rev-vdW-DF2//r2SCAN+rVV10 run on (0001) surface of β-Si3N4 with 6.0 OH and 6.0 NH groups per square nanometre, MoO2Cl2 adsorbed on a full inhibitor layer of bis(dimethylamino)dimethylsilane (bound by SiMe2(NMe2)2 + H* → SiC4H12N* + C2H7N; 2.0 per nm²), 1.50 nm² cell (remark: not checked against measurements; the slab has a lower form) finished: energy change on adsorption of the intact molecule (negative if bound) = -0.54 eV
PBE0-D3(BJ) run on gas-phase reaction Ta(SiH3)F4 → Ta(SiH3)F3 + F finished: Ta-F bond length to the leaving ligand in the reactant = 1.871 Å, summed Wiberg-Mayer bond order to the departing ligand = 0.82, relaxed stretching force constant of the bond being broken = 446 N/m, net Bader charge on the leaving group in the reactant = -0.68 e, ΔE_elec for dissociation into unrelaxed fragments = 627 kJ mol⁻¹
RPBE ΔSCF on r2SCAN+rVV10 geometries run on bare Rh(111), surface Rh atom (bonded to 9 Rh, and to Cl and Si of the adsorbate; 0.1 Å above the adsorbate-free surface's top heavy atom; one of 2 alike) beside reacted Si2Cl6 (split into 2 × Cl2Si (on Rh) and 2 × Cl (on Rh)), coverage 1.01 per nm² (remark: its lab check passed, but had no case like this; other products may be lower) finished: Fermi-referenced Rh 3d5/2 XPS binding energy calibrated to a single measured peak = 306.88 eV, ΔBE(Rh 3d5/2) vs. the substrate peak = -0.34 eV
ωB97M-V//ωB97X-D3(BJ) run on gaseous CrS2⁺, rearranged, cation of: chromium disulfide (remark: spin-contaminated) finished: ground state multiplicity M = 4
HSE06 on r2SCAN geometries run on amorphous oxide of In and Zn in the atomic ratio 5:1, In atom (bonded to 5 O; 2.15 Å from the defect) at an O vacancy (charge +2; the missing O was bonded to 4 In; nearest metals In at 2.1 Å, In at 2.2 Å, In at 2.3 Å, In at 2.3 Å and In at 3.4 Å) (remark: such values missed their lab check, which had only other elements; a learned potential made the glass; includes a lasting rearrangement of the glass) finished: ¹¹⁵In nuclear quadrupole coupling constant (C_Q) = 256 MHz
r2SCAN+rVV10 run on Cl adsorbed on clean Si(100)-p(2×2) with tilted dimers, 1.7 atoms/nm², 1.18 nm² cell (remark: this method missed its lab check on level shifts) finished: VBM position of the slab on the absolute vacuum scale = -5.60 eV, LUMO energy of the slab with respect to the vacuum level = -5.05 eV
HSE06 run on In_S defect in a free-standing 2H-WS2 monolayer (remark: such sites, shapes and spins missed their lab check) finished: net magnetic moment from spin at q = -1 = 2 μB, d_min(In–W) in charge state -1 = 3.27 Å, Bader charge of In for the defect in charge state -1 = 0.46 e
RPBE run on silicon carbide [P63mc, no. 186], 4H polytype, in compression along [0001], other stresses relaxed (remark: past the first instability in r2SCAN) finished: true stress in compression at 24% strain = 85.8 GPa, true stress in compression at 26% strain = 86.7 GPa, true stress in compression at 28% strain = 87.4 GPa, true stress in compression at 30% strain = 88.1 GPa
ωB97M-V/SMD//B3LYP-D4 run on breaking of the Si-N bond by HF2⁻(aq) in SiN_x modeled as the cluster Si(OH)3-NHSiF3, 3 further explicit waters, etchant at 1 mol/L, associative path (remark: this method missed its lab check) finished: Int3 adduct free energy vs. free reactants (25 °C) = 13.3 kJ mol⁻¹, Gibbs free energy change at 25 °C on going from the separated reactants to transition state 4 (breaking of the Si-N bond) = 14.6 kJ mol⁻¹, product-complex free energy at 25 °C, referenced to the free reactants = -21.1 kJ mol⁻¹
r2SCAN run on baddeleyite (zirconium dioxide), vanadium replacing zirconium, charge +1 finished: Bader atomic charge at a single O site (distance to defect centre: 2.8 Å) = -1.30 e, Bader atomic charge at a single Zr site (distance to defect centre: 3.2 Å) = 2.66 e, Bader atomic charge at a single Zr site (distance to defect centre: 3.4 Å) = 2.67 e, mean Bader charge per atom for 2 Zr atoms lying 3.5 Å from the defect center = 2.67 e, mean Bader charge per atom for 2 Zr atoms lying 3.6 Å from the defect center = 2.66 e, mean Bader charge per atom for 2 O atoms lying 3.6 Å from the defect center = -1.29 e
optB88-vdW//rev-vdW-DF2 run on dissociation of adsorbed Co(C2H4) into Co* and C2H4* on Co(0001) (remark: this method puts whole depositions too far uphill) finished: reaction energy with each species adsorbed separately = 0.17 eV
r2SCAN run on amorphous indium gallium zinc oxide with an atomic ratio of In:Ga:Zn = 10:1:1, O atom (bonded to 3 In and 1 Ga; 3.53 Å from the defect) at interstitial H (charge -1; as H on metal; nearest metals In at 1.8 Å, In at 2.1 Å, In at 2.8 Å, In at 2.8 Å and In at 2.8 Å) (remark: not checked against measurements; a learned potential made the glass; usually not the lowest form at this charge; without the cell's charged background, about 0.2 eV higher per unit of positive charge; with the core hole its sign may differ) finished: O 1s binding energy shift in the initial-state approximation, relative to the O mean in the pristine film = 0.24 eV, change in the atom's initial-state O 1s binding energy on introducing the defect = -0.21 eV
ωB97M-V//r2SCAN+rVV10 run on a-HfO2 (6.7 OH/nm²), reaction O-H* + HfCp(NMe2)3 → O-Hf(C5H5)(NMe2)2* + HNMe2 (HfCp(NMe2)3 = (cyclopentadienyl)tris(dimethylamido)hafnium) at a full inhibitor layer of methanesulfonic acid (bound by MeSO3H + OH* → CH3SO3* + H2O; 4.2 per nm²), less one molecule per cell,, 1.19 nm² cell (remark: not checked against measurements; one patch of a glass that a learned potential made; the reference layer relaxed to a lower form) finished: reaction energy from the separated reactants to the separated products = 0.36 eV
DD-PBE0 run on interstitial H in amorphous In-Ga oxide (In:Ga = 2:1), 180-atom sample no. 3, Fermi level at the conduction band minimum, against ½H2 (remark: a learned potential made the glass; not checked against measurements) finished: site-minimum formation energy, charge +1 = -1.10 eV, most-stable-site formation energy (charge -1, only hydridic H counted at -1) = 0.68 eV
RPBE//rev-vdW-DF2 run on reaction Ni(iPr-amd)2* → Ni(iPr-amd)* + iPr-amd* on Ni/Si-terminated NiSi(111), iPr-amd: N,N'-diisopropylacetamidinate (remark: this method puts whole depositions too far uphill) finished: reaction energy with each species adsorbed separately = -3.08 eV
PBE0-D3(BJ)//ωB97X-D3(BJ) run on electron-impact ion-pair formation from gas-phase Ga(OAc)3 yielding Ga(OAc)2⁺ and OAc⁻ (remark: not checked against measurements) finished: E_th (thermochemical, 0 K) = 7.77 eV